Simulation summary

PBEsol gives substitutional gold on the copper site in tetragonal MgScCu2 (P4/mmm) (1 in 16) an electronic density of states near the Fermi level (within about 0.4 eV) of 0.533 states/eV per atom.

r2SCAN+D3(BJ) predicts that substitutional iridium on the ruthenium site (site 2 of 3) in trigonal Sr6Ru3O14 (P3) (1 in 6) (remark: not the ground state) has an electronic density of states near the Fermi level (within about 0.4 eV) of 0.240 states/eV per atom, a spin polarisation in the vicinity of the Fermi level of -66.22 %, a total magnetic moment per cell of 10.99 Bohr magnetons and a largest local spin magnetic moment μ_spin of 1.734 Bohr magnetons.

r2SCAN gives a neutral barium-site vacancy in hexagonal BaHfAs2 (P63/mmc) (32-atom cell) an electronic density of states near the Fermi level (within about 0.4 eV) of 0.246 states/eV per atom.

r2SCAN+D3(BJ) predicts that delafossite YbAgO2 has an electronic density of states near the Fermi level (within about 0.4 eV) of 2.179 states/eV per atom.

PBEsol gives rhombohedral Pt3B2 (R-3c) an electronic density of states near the Fermi level (within about 0.4 eV) of 0.151 states/eV per atom.

GAM gives a neutral indium interstitial in tetragonal Ca2InBi5 (I4/mmm) (32-atom cell) an electronic density of states near the Fermi level (within about 0.4 eV) of 0.491 states/eV per atom.

optB88-vdW predicts that A15 Ta3Au has an electronic density of states near the Fermi level (within about 0.4 eV) of 1.124 states/eV per atom.

PBEsol predicts that neutral antisite cobalt on the germanium sublattice in orthorhombic Zr3Co4Ge2Si2 (Immm) (33-atom cell) has an electronic density of states near the Fermi level (within about 0.4 eV) of 0.780 states/eV per atom.

HSE06 gives monoclinic MgPt5Ag2 (C2/m) an electronic density of states near the Fermi level (within about 0.4 eV) of 0.488 states/eV per atom.

PBEsol gives Ti substituting for Cr in Cr2B (I4/mcm) (1 in 16) an electronic density of states near the Fermi level (within about 0.4 eV) of 0.804 states/eV per atom.

MGGAC gives orthorhombic Y2RhNi3Ga4 (C222) an electronic density of states near the Fermi level (within about 0.4 eV) of 0.579 states/eV per atom.

optB88-vdW predicts that a neutral Mg vacancy (site 2 of 3) in SrMg6Al2 (P4/mmm) (72-atom cell) has an electronic density of states near the Fermi level (within about 0.4 eV) of 0.470 states/eV per atom.

SG4 gives a neutral Au vacancy in NiAuCu2Zn4 (R-3m) (32-atom cell) an electronic density of states near the Fermi level (within about 0.4 eV) of 0.311 states/eV per atom.

PBEsol gives Se substituting for Te in Nb3AsTe3 (P63/m) (1 in 18) an electronic density of states near the Fermi level (within about 0.4 eV) of 0.434 states/eV per atom.

SOGGA gives monoclinic Ba6ZnIn3Ge4 (C2) an electronic density of states near the Fermi level (within about 0.4 eV) of 0.581 states/eV per atom.

AM05 predicts that rhombohedral SrCa2MgAu4 (R-3m) has an electronic density of states near the Fermi level (within about 0.4 eV) of 0.518 states/eV per atom.

LDA predicts that a neutral Ti vacancy (site 6 of 6) in Ti6PtNiSi8 (Pm) (32-atom cell) has an electronic density of states near the Fermi level (within about 0.4 eV) of 0.601 states/eV per atom.

v2-sregTM predicts that neutral carbon at an interstitial site in triclinic Au10Zn2Bi (P-1) (26-atom cell) has an electronic density of states near the Fermi level (within about 0.4 eV) of 0.310 states/eV per atom.

PBEsol predicts that Y2Ni8InSnAl4 (C2/m) has an electronic density of states near the Fermi level (within about 0.4 eV) of 0.629 states/eV per atom, an isotropic shear modulus μ (Hill approximation) of 45.08 GPa, a modulus of elasticity (Hill average) of 117.7 GPa, an ω_max(Γ) of the simulation cell of 361.6 cm⁻¹, a formation energy referenced to the R-3m phases of YNi4SnAl2 and YNi4InAl2 of 0.020 meV/atom and a Voigt-Reuss-Hill Poisson ratio ν_VRH of 0.305.

HSE06 gives neutral boron at an interstitial site in hexagonal CaIn3 (P63/mmc) (24-atom cell) an electronic density of states near the Fermi level (within about 0.4 eV) of 0.414 states/eV per atom.

LDA predicts that a neutral H interstitial in CaPdIn (P31m) (27-atom cell) has an electronic density of states near the Fermi level (within about 0.4 eV) of 0.517 states/eV per atom.

OFR2 gives substitutional lithium on the silver site (next to 10 Ag and 2 Al) in monoclinic Ag2Al (P2/m) (1 in 16) (remark: doubtful) an electronic density of states near the Fermi level (within about 0.4 eV) of 0.265 states/eV per atom.

PBEsol predicts that orthorhombic Ta2Rh2GaAl (Amm2) (remark: doubtful: it relaxed to a cell whose proportions differ from the given one's by over 8%) has an electronic density of states near the Fermi level (within about 0.4 eV) of 0.493 states/eV per atom.

HISS gives substitutional lead on the gold site in tetragonal Nb3Au2 (I4/mmm) (1 in 10) an electronic density of states near the Fermi level (within about 0.4 eV) of 0.418 states/eV per atom.

HSE03 gives substitutional gallium on the tin site in tetragonal Pd2AuSn (P4/mmm) (1 in 8) an electronic density of states near the Fermi level (within about 0.4 eV) of 0.402 states/eV per atom.

r2SCAN gives cubic ZrTa2 (Fd-3m) an electronic density of states near the Fermi level (within about 0.4 eV) of 1.836 states/eV per atom.

HSE06 gives Sr2MgPd3Ge4 (P-4m2) an electronic density of states near the Fermi level (within about 0.4 eV) of 0.392 states/eV per atom.

PBEsol predicts that a neutral arsenic-site vacancy (site 1 of 4) in trigonal Zr3TiAs4 (P3m1) (32-atom cell) has an electronic density of states near the Fermi level (within about 0.4 eV) of 0.460 states/eV per atom.

HSE06 gives substitutional manganese on the titanium site (6-fold site) in Ti3AlN2 MAX phase (1 in 24) an electronic density of states near the Fermi level (within about 0.4 eV) of 0.321 states/eV per atom, a spin polarisation in the vicinity of the Fermi level of -5.53 %, a total magnetic moment per cell of 3.503 Bohr magnetons and a largest local spin magnetic moment μ_spin of 4.008 Bohr magnetons.

PBEsol predicts that monoclinic Sr2LuWO6 (C2/m) (remark: doubtful: the cell isn't fully relaxed) has an electronic density of states near the Fermi level (within about 0.4 eV) of 0.351 states/eV per atom.

r2SCAN+SOC gives neutral antisite aluminum on the titanium sublattice (next to 6 Al, 1 Pt and 7 Ru) in rhombohedral Ti2Ru4PtAl3 (R3m) (30-atom cell) an electronic density of states near the Fermi level (within about 0.4 eV) of 0.345 states/eV per atom.

PBEsol predicts that cubic RhPtSi (F-43m) has an electronic density of states near the Fermi level (within about 0.4 eV) of 0.329 states/eV per atom.